[RPBE//r2SCAN+rVV10] Si(111)–OH (one OH per topmost Si) after F substitution at 7.8 sites per nm², reaction OH(surface) + 1/2 F2(g) → F(surface) + 1/2 O2(g) + 1/2 H2(g), 1.15 nm² supercell (remark: r2SCAN+rVV10 missed its lab check on metals): mean ΔE_rxn from zero up to this coverage = -0.69 eV